DFT results

Formula & Space group & Functional & Remark & Maximum zone-center phonon frequency (no LO-TO splitting) [1/cm] \\
\hline
orthorhombic CTe$_{2}$ & Pnma, no. 62 & rVV10 & without LO-TO splitting & 1051 \\